Calculated properties

Within B3LYP-D4/C-PCM with no outer waters, the [AsO(C6H4O2)(OH)]²⁻ anion in water (trigonal pyramidal, singlet, ligand bound by 1 phenolic O; ligand, in any protonation state: catecholate) is found to have a distance from the most positive H to its bonded O atom of 1.018 Å, a vibrational zero-point energy of 266.6 kJ mol⁻¹ and an arsenic coordination number (CN) of 3. The etch step (*N)2(*NH)SiH + HF(g) → (*N)2(*NH)SiF + H2(g) (HF replacing H) on β-phase Si3N4 (0001) surface functionalized with NH2 at 6.0 groups/nm² and NH at 6.0 groups/nm² (in-plane cell area of 1.50 nm²) was studied in transition-state theory on r²SCAN+rVV10 (remark: this method missed its lab check on barriers), where its log base 10 of the per-second reaction rate constant of the adsorbed species at 25 °C equals -16.9, its log base 10 of the per-second reaction rate constant of the adsorbed species at 250 °C equals -4.0 and its log base 10 of the per-second reaction rate constant of the adsorbed species at 600 °C equals 2.9. Within r²SCAN+rVV10, wurtzite-type GaN with beryllium substituted on 8.33% and silicon on 8.33% of the cation sites (σ = 0, Ga40Be4Si4N48 SQS (one configuration), homogeneous P reversal, wurtzite → h-BN-like → inverted wurtzite) is found to have an average relative displacement of anions and cations on polarization reversal of 1.249 Å and an average dynamical charge per anion along the switching path of -2.98 e. Within r²SCAN+rVV10//rev-vdW-DF2, adsorbed CH3CHOH on Ru(0001) bearing 1.3 preadsorbed 1,5-cyclooctadiene (cod) molecules per nm² (1.59 nm² cell, cod: 1,5-cyclooctadiene) (remark: the same calculation in rev-vdW-DF2 missed its lab check on clean surfaces; the clean surface's cell may differ in width) is found to have a ΔE_ads relative to the clean surface (positive = weaker adsorption) of 0.26 eV. An In atom (bonded to 5 O; to 6 O without the defect; 2.46 Å from the defect) at an O vacancy holding one H (charge +1; as H on metal; the missing O was bonded to 4 In; nearest metals In at 2.0 Å, In at 2.3 Å, In at 2.5 Å, In at 2.9 Å and Zn at 3.4 Å) in amorphous oxide of In and Zn in the atomic ratio 5:1 was studied in r²SCAN (remark: not checked against measurements; a learned potential made the glass; without the cell's charged background, about 0.2 eV higher per unit of positive charge; with the core hole its sign may differ), where its initial-state In 1s binding energy relative to the average for indium in the defect-free film equals 0.22 eV and its ΔEB(In 1s, initial state) with respect to the same site in the defect-free cell equals 0.20 eV. A surface O atom (bonded to H and Si; donating an H bond to Br; 1.3 Å below the adsorbate-free surface's top heavy atom) beside reacted HBr (split into CH3Br (with CH3 from the slab, with no bond to the surface) and H (on O)) on α-cristobalite SiO2(101) slab carrying 4.9 OCH3 per nm² of surface (adsorption density 0.61 nm⁻²) was studied in HSE06 ΔSCF on r²SCAN+rVV10 geometries (remark: its lab check passed, but had no case like this; other products may be lower), where its EB(O 1s) (adsorbate-free surface E_vac = 0, calibrated to one experimental line) equals 537.13 eV and its O 1s chemical shift referenced to the substrate's own O 1s line equals 0.33 eV. Within PBEsol on HSE06 geometries, Ir on Ge's site in rutile GeO2 [P42/mnm] (charge 0, spin 1/2, about D2h symmetry) is found to have a N↑ − N↓ summed over all Ge atoms of 0.00 electrons, a N↑ − N↓ summed over all Ir atoms of 0.59 electrons and a N↑ − N↓ summed over all O atoms of 0.42 electrons. the sublimation 1/2 Al2(NHtBu)2(NMe2)4(s) → AlC8H22N3(g) (molecular crystal, space group P21/c, 2 formula units per primitive cell) was studied in r²SCAN-D4//rev-vdW-DF2 (remark: the same calculation in rev-vdW-DF2 missed its lab check on differences between like compounds), where its latent heat of sublimation at 298 K equals 183.5 kJ mol⁻¹. one F atom replacing one O atom in amorphous In-Ga-Zn oxide (In:Ga:Zn atomic ratio 1:1:2) (threefold O site in the pristine host, with Ga at 1.82 Å and Zn at 1.96 and 1.97 Å) was studied in HISS (remark: a learned potential made the glass; not checked against measurements; one site in one model), where its Fermi level, counted upwards from the conduction band minimum, at which the ion takes two electrons and parts into a neutral O vacancy and a distant ion (charge +1) equals 0.14 eV. Within optB88-vdW on rev-vdW-DF2 geometries, an ordered monolayer of the carboxylic acid C12H24O2 (R-COOH → RCOO* + ½ H2, R = undecyl) on bare Ag(111) surface (surface density 3.97 molecules per nm², 2 in each cell) (remark: this kind of calculation missed its lab check; such changes were mostly too negative; noisy by about 0.05 eV) is found to have a work-function modification Δϕ due to the coating of -0.06 eV. The Zn-Ga pair (Zn_Al–Ga_Al) in AlN (charge 0, spin 1/2, about Cs symmetry, nucleus: Al with 4 N at 1.87 to 1.90 Å, 1.9 Å from the atom with the most spin) was studied in HSE06 (remark: the isotropic part lacks core polarization), where its ²⁷Al principal hyperfine constant Aii (smallest in magnitude) equals -21.4 MHz, its intermediate-magnitude principal value of the ²⁷Al hyperfine tensor equals -23.7 MHz and its largest-magnitude principal component of A(²⁷Al) equals -24.3 MHz. gaseous AlMe(SiMe3) (name: methyl(trimethylsilyl)aluminium) was studied in binary-encounter-Bethe (BEB) theory on Hartree-Fock orbitals with an ωB97M-V threshold (remark: this method missed its lab check), where its total electron-impact ionization cross section at the peak equals 19.2 Å².